Computed values

formula; symmetry; functional; remark; result
BaPaBeAs3; P21/m; r2SCAN+rVV10; -; volume 27 Å³ per atom
Hf3Pd2Pt; P21/m; r²SCAN; -; "nearest neighbours (Hf–Pd) 2.74 Å; nearest neighbours (Hf–Pt) 2.75 Å"
NaTl3W2O8; P-3m1; r2SCAN shifted to the HSE06 gap; -; "onset of direct absorption at 1 per μm 4.83 eV; computed onset above band gap 0.37 eV; onset of direct absorption at 10 per μm 4.99 eV; direct absorption at 589 nm 0.00 per μm; efficiency of an ideal solar cell 0.5 μm thick by direct absorption 0.0 %"
C5H11KO8S; P21; r2SCAN+rVV10; -; formation energy -0.8 eV per atom
LaSe2F; Cm; r²SCAN; -; r2SCAN gap without the coupling 0.38 eV
TaV5Cr6; Cmmm; r²SCAN; -; computed band gap with spin-orbit coupling 0.00 eV
ZrNiPd2; P4/mmm; r²SCAN; -; "field gradient Vzz (Zr) 0.19 ×10²¹ V/m²; field gradient's asymmetry (Zr) 0.00; quadrupole coupling size (Zr) 0.819 MHz; highest NQR line (Zr) 0.246 MHz; field gradient Vzz (Ni) -3.91 ×10²¹ V/m²; field gradient's asymmetry (Ni) 0.00"
Ba3CeVS6; R-3c; r2SCAN+rVV10; -; "band centre from the valence band top (filled shells, V 3d) -1.40 eV; electrons per atom (filled shells, S 3p) 5.0; band centre from the valence band top (filled shells, S 3p) -2.75 eV"
K3AgU2S6; C2/m; r2SCAN+rVV10; -; "mean Bader charge (K) 0.80 e; mean Bader charge (Ag) 0.49 e; mean Bader charge (U) 2.10 e; mean Bader charge (S) -1.18 e"
Sc2SbTe; R-3m; r2SCAN+rVV10; -; volume 25 Å³ per atom
Li4FeNbPo2O12; P1; r²SCAN; -; "mean Bader charge (Li) 0.90 e; mean Bader charge (Fe) 1.93 e; mean Bader charge (Nb) 2.91 e; mean Bader charge (Po) 2.98 e; mean Bader charge (O) -1.20 e"
Ti4C3P; P63/mmc; r²SCAN; -; "plasma frequency 3.63 eV; rms Fermi velocity 4.32 ×10⁵ m/s; resistivity times mean free path 17.1 ×10⁻¹⁶ Ω m²; lowest plasma frequency 2.34 eV; highest plasma frequency 4.12 eV; resistivity times mean free path along best axis 13.2 ×10⁻¹⁶ Ω m²"
Rb2GeOSeS; C2/m; r2SCAN + spin-orbit coupling; -; "valence spin splitting 0.00 meV; valence spin splitting coefficient α 0.00 eV Å; conduction spin splitting 0.00 meV; conduction spin splitting coefficient α 0.00 eV Å"
TiS2; I4/m; r²SCAN; -; "electron density of states mass 3.1 m_e; effective density of conduction states at 300 K 1.4e+20 per cm³; distance to the next conduction band 0.02 eV; hole mass 0.35 m_e; hole density of states mass 0.52 m_e; effective density of valence states at 300 K 9.3e+18 per cm³"
SrLa2Fe2O7; I4mm; r2SCAN+U shifted to the HSE06 gap; -; "refractive index at long wavelengths 2.17; electronic permittivity 4.70; refractive index at 589 nm 2.24; birefringence at long wavelengths 0.004; birefringence at 589 nm 0.001; Abbe number 22"
CsNiHfS3; P-1; r²SCAN; -; mean spins with what they induce (Ni) 0.84 μB
A-site-ordered perovskite YCu3Mn4O12; Im-3; r2SCAN+U; -; "unscreened plasma energy of free electrons 2.06 eV; sunlight absorbed by an opaque piece 75 %; daylight through a 10 nm film 67 %; mean interband ε2 from 800 to 2500 nm 1.9"
Rb2Pu2O5; P4/mmm; r2SCAN+U; -; "mean Bader charge (Rb) 0.82 e; mean Bader charge (Pu) 2.34 e; mean Bader charge (O) -1.27 e"
Rb2Pu2ZrS6; C2/m; r2SCAN+rVV10; -; formation energy -1.9 eV per atom
Ag2Au5; C2/c; r²SCAN; -; states at the Fermi level 0.27 per eV per atom
Ta4W; I4/m; r²SCAN; -; "absorption of a small sphere in water (400 to 700 nm) 15 μm²/μm³; absorption of a small sphere in water (700 to 1350 nm) 5.5 μm²/μm³"
CrPaTiO6; P-31c; r2SCAN+U; -; formation energy -3.1 eV per atom
VSiTe; P4/nmm; r²SCAN; With all its spins parallel, the crystal lies 6.5 meV per spin above this order in r2SCAN+rVV10, which is far less than in the model. So its spins don't follow the model, and none of these values can be relied on; Curie Weiss temperature 109 K
Sc6CO3N2; C2/m; r²SCAN; -; "absorption of a small sphere in water (400 to 700 nm) 11 μm²/μm³; absorption of a small sphere in water (700 to 1350 nm) 36 μm²/μm³"